Calculated properties

Ca$_7$Ga$_3$N$_2$ [Cmmm]
functional: DFT (r2SCAN)
gallium 4s occupation number per atom: 1.5
centroid of the occupied Ga 4s PDOS (E$_F$ = 0): -5.56 eV
gallium 4p occupation number per atom: 3.0
centroid of the occupied Ga 4p PDOS (E$_F$ = 0): -1.00 eV
nitrogen 2p occupation number per atom: 4.9
centroid of the occupied N 2p PDOS (E$_F$ = 0): -1.97 eV

Al$_2$TiV$_3$ [P4/nmm]
functional: DFT (r2SCAN)
V–V nearest-neighbor distance: 2.61 Å
distance between the nearest titanium and vanadium atoms: 2.64 Å
distance between the nearest vanadium and aluminum atoms: 2.70 Å
distance between the nearest titanium and aluminum atoms: 2.73 Å

SrScPuO6 [P-31c]
functional: DFT (r2SCAN)
effective mass of holes in the a–b plane: 5.9 m₀
m$_h$* along c: 2.4 m₀

B$_3$FMg$_5$O$_9$ [Pnma]
functional: DFT (r2SCAN)
energy separation ΔE to the next valence band: 0.00 eV

CaPt2Ge2 [P4/nmm]
functional: DFT (r2SCAN)
DOS(E$_F$) (with SOC): 0.42 per eV per atom

Al$_5$Cu$_7$Ti [Imm2]
functional: DFT (r2SCAN)
stiffness coefficient c$_{44}$: 65.2 GPa
stiffness coefficient c$_{55}$: 82.2 GPa
stiffness coefficient c$_{66}$: 75.4 GPa

Li$_4$S$_8$Ti$_3$ [R$\bar{3}$m]
functional: DFT (r2SCAN)
titanium 3d occupation number per atom: 2.5
sulfur 3p occupation number per atom: 4.8
occupied S 3p band center relative to the valence band maximum: -2.62 eV

Zr2CoSi2 [C2/m]
functional: DFT (r2SCAN)
stiffness coefficient c$_{11}$: 297 GPa
stiffness coefficient c$_{12}$: 120 GPa
stiffness coefficient c$_{13}$: 75.4 GPa
stiffness coefficient c$_{22}$: 265 GPa
stiffness coefficient c$_{23}$: 89.2 GPa
stiffness coefficient c$_{33}$: 312 GPa

BiGaO$_4$Sr [Cmcm]
functional: DFT (r2SCAN)
absolute value of eQV_zz/h at the bismuth nucleus: 446 MHz
highest NQR transition frequency for Bi: 73.0 MHz
electric field gradient V$_{zz}$ at Ga: 10.4 ×10²¹ V/m²
EFG asymmetry parameter η at the Ga site: 0.73
absolute value of eQV_zz/h at the gallium nucleus: 43.0 MHz
highest NQR transition frequency for Ga: 23.4 MHz

Ca$_2$O$_6$SbSn [P2$_1$/m], Sn-119 Mossbauer data
functional: DFT (r2SCAN)
isomer shift (IS) at the Sn site relative to CaSnO$_3$ or SnO$_2$: 0.39 mm/s
quadrupolar splitting for Sn: -0.20 mm/s
electric field gradient V$_{zz}$ at Sn: 2.25 ×10²¹ V/m²
EFG asymmetry parameter η at the Sn site: 0.62

La14YSn [P4/mmm]
functional: DFT (r2SCAN)
mean Bader effective charge Q$_B$ of La: 0.10 e
mean Bader effective charge Q$_B$ of Y: 0.35 e
mean Bader effective charge Q$_B$ of Sn: -1.79 e

Fe4Ni5 [I4/mmm]
functional: DFT (r2SCAN)
distance between the nearest iron and nickel atoms: 2.46 Å

GdPaRh$_2$ [P2$_1$/m]
functional: DFT (r2SCAN)
distance between the nearest protactinium and rhodium atoms: 2.65 Å
distance between the nearest gadolinium and rhodium atoms: 2.94 Å

BBiTi$_3$ [Cmcm]
functional: DFT (r2SCAN)
bismuth 6p occupation number per atom: 3.7
centroid of the occupied Bi 6p PDOS (E$_F$ = 0): -3.58 eV

CLa$_6$N$_3$O$_2$ [C2/m]
functional: DFT (r2SCAN)
average volume per atom: 18.5 Å^3/atom

AmScSb [P4/nmm]
functional: r2SCAN+rVV10
color coordinate L*: 63
redness (a*): 4
CIELAB yellow-blue coordinate b*: -4
CIELAB chroma: 6

CrPd6Cu [P4/mmm]
functional: DFT (r2SCAN)
absolute value of eQV_zz/h at the copper nucleus: 1.42 MHz
highest NQR transition frequency for Cu: 0.711 MHz

La$_6$Mg$_{23}$S [Fm$\bar{3}$m]
functional: DFT (r2SCAN)
mean Bader effective charge Q$_B$ of La: 1.10 e
mean Bader effective charge Q$_B$ of Mg: -0.22 e
mean Bader effective charge Q$_B$ of S: -1.58 e

dolomite-type B$_2$BaO$_6$Ti
functional: DFT (r2SCAN)
stiffness coefficient c$_{11}$: 293 GPa
stiffness coefficient c$_{12}$: 83.3 GPa
stiffness coefficient c$_{13}$: 72.7 GPa
stiffness coefficient c$_{33}$: 87.8 GPa
stiffness coefficient c$_{44}$: 25.1 GPa
stiffness coefficient c$_{14}$: 12.9 GPa

Na2Ti3Cl8 [C2/m]
functional: r2SCAN+U
electric field gradient V$_{zz}$ at Na: -0.46 ×10²¹ V/m²
EFG asymmetry parameter η at the Na site: 0.13
absolute value of eQV_zz/h at the sodium nucleus: 1.16 MHz
highest NQR transition frequency for Na: 0.583 MHz

Y2MoRu5B2 [P4/mbm]
functional: DFT (r2SCAN)
mean Bader effective charge Q$_B$ of Y: 1.62 e
mean Bader effective charge Q$_B$ of Mo: 0.60 e
mean Bader effective charge Q$_B$ of Ru: -0.61 e
mean Bader effective charge Q$_B$ of B: -0.40 e

Ca$_3$Cl$_{10}$Fr$_4$ [I4/mmm]
functional: r2SCAN+rVV10
mean Bader effective charge Q$_B$ of Fr: 0.88 e
mean Bader effective charge Q$_B$ of Ca: 1.59 e
mean Bader effective charge Q$_B$ of Cl: -0.83 e

Zr4FeN2 [Cmcm]
functional: DFT (r2SCAN)
mean Bader effective charge Q$_B$ of Zr: 1.46 e
mean Bader effective charge Q$_B$ of Fe: -1.99 e
mean Bader effective charge Q$_B$ of N: -1.93 e

Ag$_3$F$_7$Ir [Cm]
functional: hybrid DFT (HSE06)
maximum absolute local magnetic moment on Ir (atomic-sphere integration): 0.52 μB

La4Ni3Ir [Pmm2]
functional: DFT (r2SCAN)
reflectance at 450 nm: 55 %
reflectance at 550 nm: 58 %
reflectance at 633 nm: 57 %
reflectance at 650 nm: 57 %

Ca$_2$In$_2$SrZn$_2$ [R$\bar{3}$m]
functional: DFT (r2SCAN)
ΔE$_f$: -0.41 eV per atom

AlPd$_6$Sc$_5$ [Immm]
functional: DFT (r2SCAN)
color coordinate L*: 69
redness (a*): 8
CIELAB yellow-blue coordinate b*: 16
CIELAB chroma: 18

Ba$_2$CrO$_6$Pu [Fm$\bar{3}$m]
functional: r2SCAN+U
average volume per atom: 14.2 Å^3/atom

As$_4$Hf$_2$Ni$_2$Rh$_2$Zr [Pm]
functional: DFT (r2SCAN)
remark: metallic, and in good metals electrons carry most of the heat
ratio of bulk to shear moduli (K/G): 2.46
longitudinal sound velocity: 4.94 km/s
transverse acoustic velocity: 2.53 km/s
average speed of sound: 2.84 km/s
Debye temperature θ$_D$: 331 K
minimum lattice contribution to the thermal conductivity: 0.86 W/(m·K)

N$_3$OsSr$_3$ [Cmcm]
functional: DFT (r2SCAN)
Os-site μ$_{spin}$ magnitude (incl. SOC): 0.27 μB

Nb2PtSn [P4/mmm]
functional: DFT (r2SCAN)
niobium 4d occupation number per atom: 4.3
centroid of the occupied Nb 4d PDOS (E$_F$ = 0): -2.31 eV
platinum 5d occupation number per atom: 8.9
centroid of the occupied Pt 5d PDOS (E$_F$ = 0): -3.78 eV
tin 5s occupation number per atom: 1.2
centroid of the occupied Sn 5s PDOS (E$_F$ = 0): -8.76 eV

Cl$_6$CrFr$_2$Na [Fm$\bar{3}$m]
functional: r2SCAN+U+rVV10
average chromium spin moment with its induced spin polarisation included: 3 μB